Computed values

Cu2AgAl3O6 in C2/m; r²SCAN0 (remark: doubtful: it includes the strain energy of another functional's geometry); ΔE_mix vs. R-3m CuAlO2 and R-3m AgAlO2 14.22 meV atom⁻¹